First-principles data

Crystal; Case; Functional; Result
gas-phase Pt(CH₃)₂(CO)₂···AlCl₃ adduct formed prior to ligand exchange to Pt(CH₃)Cl(CO)₂ and Al(CH₃)Cl₂; spin-zero state; ωB97X-D3(BJ); "Pt-C distance (bond that the reaction breaks) 2.07 Å; Pt-C Mayer bond order (bond that the reaction breaks) 0.91; Al-Cl distance (bond that the reaction breaks) 2.12 Å; Al-Cl Mayer bond order (bond that the reaction breaks) 1.10; Pt-Cl distance (bond that the reaction forms) 3.55 Å; Pt-Cl Mayer bond order (bond that the reaction forms) 0.03"
gas-phase ligand exchange Pt(MeCp)(CH3)3 + AlH3 → PtH(CH3)3 + AlH2(MeCp); -; ωB97X-D3(BJ); "Pt-C distance (reacting bond in the first reactant) 2.31 Å; Pt-C Mayer bond order (reacting bond in the first reactant) 1.36; Hirshfeld charge on the Pt in the first reactant 0.49 e; Al-H distance (reacting bond in the second reactant) 1.59 Å; Al-H Mayer bond order (reacting bond in the second reactant) 0.95; Hirshfeld charge on the Al in the second reactant 0.49 e"
product-side complex in the gas-phase protolytic ligand exchange Pt(CH₂CHCH₂)₂ + CH₃OH → Pt(CH₂CHCH₂)(CH₃O) + CH₃CHCH₂; spin-zero state; ωB97X-D3(BJ); "Pt-C distance (bond that the reaction breaks) 2.19 Å; Pt-C Mayer bond order (bond that the reaction breaks) 1.05; H-O distance (bond that the reaction breaks) 2.48 Å; H-O Mayer bond order (bond that the reaction breaks) 0.00; Pt-O distance (bond that the reaction forms) 2.00 Å; Pt-O Mayer bond order (bond that the reaction forms) 0.66"
gaseous Pt(CO)2(NH3); name: amminedicarbonylplatinum; ωB97X-D3(BJ); "Pt-C distance (center to ligand) 1.893 Å; Pt-N distance 2.325 Å; C-Pt-C angle 129 degrees; smallest C-Pt-N angle 114 degrees; largest C-Pt-N angle 116 degrees"
TS for the homogeneous vapor-phase exchange of ligands that converts Pt(CH₃)₂(CO)₂ and SiH₂Cl₂ into Pt(CH₃)Cl(CO)₂ and SiH₂ClCH₃; on the singlet surface; ωB97X-D3(BJ); "Pt-C distance (breaking bond) 2.32 Å; Pt-C Mayer bond order (breaking bond) 0.35; Si-Cl distance (breaking bond) 2.29 Å; Si-Cl Mayer bond order (breaking bond) 0.78; Pt-Cl distance (forming bond) 2.99 Å; Pt-Cl Mayer bond order (forming bond) 0.19"
transition state of the gas-phase silylation Pt(CH3)2(cod) + SiH4 → Pt(SiH3)(CH3)(cod) + CH4; "singlet path, step 1 of 2; cod: 1,5-cyclooctadiene"; ωB97X-D3(BJ); "Pt-C distance (bond that the reaction breaks) 2.15 Å; Pt-C Mayer bond order (bond that the reaction breaks) 0.88; H-Si distance (bond that the reaction breaks) 1.57 Å; H-Si Mayer bond order (bond that the reaction breaks) 0.72; Pt-Si distance (bond that the reaction forms) 2.68 Å; Pt-Si Mayer bond order (bond that the reaction forms) 0.34"
transition state of the gas-phase ligand exchange Pt(MeCp)(CH3)3 + Zn(C2H5)2 → Pt(C2H5)(MeCp)(CH3)2 + Zn(C2H5)(CH3); on the singlet surface; ωB97X-D3(BJ); "Pt-C distance (breaking bond) 2.20 Å; Pt-C Mayer bond order (breaking bond) 0.78; Zn-C distance (breaking bond) 2.00 Å; Zn-C Mayer bond order (breaking bond) 0.90; Pt-C distance (forming bond) 3.03 Å; Pt-C Mayer bond order (forming bond) 0.08"
product complex of the gas-phase ligand exchange Pt(MeCp)(CH3)3 + AlH3 → PtH(CH3)3 + AlH2(MeCp); spin-zero state; ωB97X-D3(BJ); "Pt-C distance (bond that the reaction breaks) 2.49 Å; Pt-C Mayer bond order (bond that the reaction breaks) 0.48; Al-H distance (bond that the reaction breaks) 3.67 Å; Al-H Mayer bond order (bond that the reaction breaks) 0.00; Pt-H distance (bond that the reaction forms) 1.54 Å; Pt-H Mayer bond order (bond that the reaction forms) 0.85"
the gas-phase protolysis Pt(MeCp)(CH3)3 + CH3OH → Pt(CH3O)(MeCp)(CH3)2 + CH4; -; ωB97X-D3(BJ); "Pt-C distance (reacting bond in the first reactant) 2.05 Å; Pt-C Mayer bond order (reacting bond in the first reactant) 0.95; Hirshfeld charge on the Pt in the first reactant 0.49 e; H-O distance (reacting bond in the second reactant) 0.96 Å; H-O Mayer bond order (reacting bond in the second reactant) 0.98"
gas-phase protolysis Pt(MeCp)(CH3)3 + CH3OH → Pt(CH3O)(CH3)3 + MeCpH; MeCpH: 1-methylcyclopentadiene; ωB97X-D3(BJ); "Pt-C distance (reacting bond in the first reactant) 2.31 Å; Pt-C Mayer bond order (reacting bond in the first reactant) 1.36; Hirshfeld charge on the Pt in the first reactant 0.49 e; H-O distance (reacting bond in the second reactant) 0.96 Å; H-O Mayer bond order (reacting bond in the second reactant) 0.98"
transition state of the gas-phase protolysis Pt(MeCp)(CH3)3 + HI → Pt(CH3)3I + MeCpH; "singlet path; MeCpH: 1-methylcyclopentadiene"; ωB97X-D3(BJ); "Pt-C distance (breaking bond) 2.36 Å; Pt-C Mayer bond order (breaking bond) 1.11; H-I distance (breaking bond) 2.05 Å; H-I Mayer bond order (breaking bond) 0.52; Pt-I distance (forming bond) 4.00 Å; Pt-I Mayer bond order (forming bond) 0.05"
gas-phase Pt(CH₂CHCH₂)₂···Al(CH₃)₃ adduct formed prior to ligand exchange to Pt(CH₂CHCH₂)(CH₃) and Al(CH₂CHCH₂)(CH₃)₂; spin-zero state; ωB97X-D3(BJ); "Pt-C distance (bond that the reaction breaks) 2.13 Å; Pt-C Mayer bond order (bond that the reaction breaks) 1.79; Al-C distance (bond that the reaction breaks) 1.98 Å; Al-C Mayer bond order (bond that the reaction breaks) 1.02; Pt-C distance (bond that the reaction forms) 3.25 Å; Pt-C Mayer bond order (bond that the reaction forms) 0.05"
gas-phase silylation TS for Pt(CH₂CHCH₂)₂ + Si₂H₆ → Pt(CH₂CHCH₂)(SiH₃) + SiH₃CH₂CHCH₂; 2-step reaction in the singlet state, step 2; ωB97X-D3(BJ); "Pt-C distance (bond that the reaction breaks) 2.20 Å; Pt-C Mayer bond order (bond that the reaction breaks) 1.05; Si-Si distance (bond that the reaction breaks) 3.30 Å; Si-Si Mayer bond order (bond that the reaction breaks) 0.09; Pt-Si distance (bond that the reaction forms) 2.34 Å; Pt-Si Mayer bond order (bond that the reaction forms) 0.87"
gaseous Pt(CO)3(NH3); -; PBE0-D3(BJ); "Pt-C distance (centre to ligand) 1.914 Å; Pt-N distance (centre to ligand) 2.488 Å; intrinsic atomic orbital charge on the central Pt 0.67 e; Bader charge on the central Pt 0.32 e"
the transition state of the gas-phase ligand exchange Pt(MeCp)(CH3)3 + AlCl3 → Pt(CH3)3Cl + Al(MeCp)Cl2; singlet path, step 1 of 2; ωB97X-D3(BJ); "Pt-C distance (bond that the reaction breaks) 2.36 Å; Pt-C Mayer bond order (bond that the reaction breaks) 0.86; Al-Cl distance (bond that the reaction breaks) 2.13 Å; Al-Cl Mayer bond order (bond that the reaction breaks) 1.00; Pt-Cl distance (bond that the reaction forms) 3.29 Å; Pt-Cl Mayer bond order (bond that the reaction forms) 0.14"
gas-phase silylation Pt(MeCp)(CH3)3 + SiH4 → Pt(SiH3)(CH3)3 + MeCpH; MeCpH: 1-methylcyclopentadiene; ωB97X-D3(BJ); "Pt-C distance (reacting bond in the first reactant) 2.31 Å; Pt-C Mayer bond order (reacting bond in the first reactant) 1.36; Hirshfeld charge on the Pt in the first reactant 0.49 e; H-Si distance (reacting bond in the second reactant) 1.48 Å; H-Si Mayer bond order (reacting bond in the second reactant) 0.96"
transition state of the gas-phase protolysis Pt(MeCp)(CH3)3 + CH3OH → Pt(CH3O)(CH3)3 + MeCpH; "singlet path; MeCpH: 1-methylcyclopentadiene"; ωB97X-D3(BJ); "Pt-C distance (breaking bond) 2.41 Å; Pt-C Mayer bond order (breaking bond) 0.61; H-O distance (breaking bond) 1.43 Å; H-O Mayer bond order (breaking bond) 0.23; Pt-O distance (forming bond) 2.11 Å; Pt-O Mayer bond order (forming bond) 0.41"
gaseous Pt(dmp)2; dmp: 3-dimethylaminopropyl; PBE0-D3(BJ); "Pt-C distance (centre to ligand) 2.019 Å; Pt-N distance (centre to ligand) 2.232 Å; intrinsic atomic orbital charge on the central Pt 0.37 e; Bader charge on the central Pt 0.27 e"
the product complex of the gas-phase ligand exchange Pt(CH2CHCH2)2 + Al(CH3)3 → Pt(CH2CHCH2)(CH3) + Al(CH2CHCH2)(CH3)2; singlet; ωB97X-D3(BJ); "Pt-C distance (bond that the reaction breaks) 2.21 Å; Pt-C Mayer bond order (bond that the reaction breaks) 0.90; Al-C distance (bond that the reaction breaks) 2.84 Å; Al-C Mayer bond order (bond that the reaction breaks) 0.13; Pt-C distance (bond that the reaction forms) 2.08 Å; Pt-C Mayer bond order (bond that the reaction forms) 0.90"
gas-phase ligand-exchange reaction Pt(CH₂CHCH₂)₂ + Al(CH₃)₃ → Pt(CH₂CHCH₂)(CH₃) + Al(CH₂CHCH₂)(CH₃)₂; -; ωB97X-D3(BJ); "Pt-C distance (new bond in the first product) 2.04 Å; Pt-C Mayer bond order (new bond in the first product) 0.95; Hirshfeld charge on the Pt in the first product 0.24 e; Al-C distance (new bond in the second product) 2.00 Å; Al-C Mayer bond order (new bond in the second product) 1.48; Hirshfeld charge on the Al in the second product 0.49 e"
gas-phase insertion Pt(MeCp)(CH3)3 + SiCl2 → Pt(SiCl2CH3)(MeCp)(CH3)2; -; ωB97X-D3(BJ); "Pt-C distance (reacting bond in the first reactant) 2.05 Å; Pt-C Mayer bond order (reacting bond in the first reactant) 0.95; Hirshfeld charge on the Pt in the first reactant 0.49 e"
gaseous Pt(CO)3(PMe3); -; PBE0-D3(BJ); "Pt-C distance (centre to ligand) 1.926 Å; Pt-P distance (centre to ligand) 2.344 Å; intrinsic atomic orbital charge on the central Pt 0.71 e; Bader charge on the central Pt 0.12 e"
transition state of the gas-phase ligand exchange Pt(MeCp)(CH3)3 + Al(CH3)2Cl → Pt(MeCp)(CH3)2Cl + Al(CH3)3; 2-step reaction in the singlet state, step 2; ωB97X-D3(BJ); "Pt-C distance (bond that the reaction breaks) 3.75 Å; Pt-C Mayer bond order (bond that the reaction breaks) 0.00; Al-Cl distance (bond that the reaction breaks) 2.35 Å; Al-Cl Mayer bond order (bond that the reaction breaks) 0.56; Pt-Cl distance (bond that the reaction forms) 2.42 Å; Pt-Cl Mayer bond order (bond that the reaction forms) 0.46"
product-side complex in the gas-phase protolytic ligand exchange Pt(CH₂CHCH₂)₂ + HCl → Pt(CH₂CHCH₂)Cl + CH₃CHCH₂; spin-zero state; ωB97X-D3(BJ); "Pt-C distance (bond that the reaction breaks) 2.19 Å; Pt-C Mayer bond order (bond that the reaction breaks) 1.06; H-Cl distance (bond that the reaction breaks) 3.85 Å; H-Cl Mayer bond order (bond that the reaction breaks) 0.00; Pt-Cl distance (bond that the reaction forms) 2.33 Å; Pt-Cl Mayer bond order (bond that the reaction forms) 0.75"
product complex of the gas-phase silylation Pt(MeCp)(CH3)3 + SiH4 → Pt(SiH3)(CH3)3 + MeCpH; "singlet; MeCpH: 1-methylcyclopentadiene"; ωB97X-D3(BJ); "Pt-C distance (bond that the reaction breaks) 2.30 Å; Pt-C Mayer bond order (bond that the reaction breaks) 0.77; H-Si distance (bond that the reaction breaks) 4.46 Å; H-Si Mayer bond order (bond that the reaction breaks) 0.00; Pt-Si distance (bond that the reaction forms) 2.31 Å; Pt-Si Mayer bond order (bond that the reaction forms) 0.80"
transition state of the gas-phase ligand exchange Pt(MeCp)(CH3)3 + SiH2Cl2 → Pt(MeCp)(CH3)2Cl + SiH2ClCH3; on the singlet surface; ωB97X-D3(BJ); "Pt-C distance (breaking bond) 2.71 Å; Pt-C Mayer bond order (breaking bond) 0.19; Si-Cl distance (breaking bond) 2.52 Å; Si-Cl Mayer bond order (breaking bond) 0.49; Pt-Cl distance (forming bond) 3.03 Å; Pt-Cl Mayer bond order (forming bond) 0.35"
TS for the homogeneous vapor-phase exchange of ligands that converts Pt(CH₂CHCH₂)₂ and SiH₂Cl₂ into Pt(CH₂CHCH₂)Cl and SiH₂ClCH₂CHCH₂; 2-step reaction in the singlet state, step 1; ωB97X-D3(BJ); "Pt-C distance (bond that the reaction breaks) 2.15 Å; Pt-C Mayer bond order (bond that the reaction breaks) 1.61; Si-Cl distance (bond that the reaction breaks) 2.17 Å; Si-Cl Mayer bond order (bond that the reaction breaks) 0.95; Pt-Cl distance (bond that the reaction forms) 2.80 Å; Pt-Cl Mayer bond order (bond that the reaction forms) 0.18"
transition state of the gas-phase ligand exchange Pt(MeCp)(CH3)3 + AlH3 → PtH(MeCp)(CH3)2 + AlH2(CH3); 2-step reaction in the singlet state, step 2; ωB97X-D3(BJ); "Pt-C distance (bond that the reaction breaks) 2.74 Å; Pt-C Mayer bond order (bond that the reaction breaks) 0.19; Al-H distance (bond that the reaction breaks) 1.84 Å; Al-H Mayer bond order (bond that the reaction breaks) 0.30; Pt-H distance (bond that the reaction forms) 1.62 Å; Pt-H Mayer bond order (bond that the reaction forms) 0.55"
the gas-phase silylation Pt(CH3)3Cp + SiH4 → Pt(SiH3)(CH3)3 + CpH; -; ωB97X-D3(BJ); "Pt-C distance (reacting bond in the first reactant) 2.32 Å; Pt-C Mayer bond order (reacting bond in the first reactant) 1.37; Hirshfeld charge on the Pt in the first reactant 0.49 e; H-Si distance (reacting bond in the second reactant) 1.48 Å; H-Si Mayer bond order (reacting bond in the second reactant) 0.96"
transition state of the gas-phase insertion Pt(MeCp)(CH3)3 + SiH2 → Pt(SiH2CH3)(MeCp)(CH3)2; on the singlet surface; ωB97X-D3(BJ); "Pt-C distance (breaking bond) 2.09 Å; Pt-C Mayer bond order (breaking bond) 0.86; Pt-Si distance (forming bond) 2.58 Å; Pt-Si Mayer bond order (forming bond) 0.53; Si-C distance (forming bond) 2.65 Å; Si-C Mayer bond order (forming bond) 0.20"
protonolysis reaction Pt(CH₂CHCH₂)₂(g) + HCl(g) → Pt(CH₂CHCH₂)Cl(g) + CH₃CHCH₂(g); -; ωB97X-D3(BJ); "Pt-C distance (reacting bond in the first reactant) 2.11 Å; Pt-C Mayer bond order (reacting bond in the first reactant) 1.77; Hirshfeld charge on the Pt in the first reactant 0.27 e; H-Cl distance (reacting bond in the second reactant) 1.28 Å; H-Cl Mayer bond order (reacting bond in the second reactant) 0.99"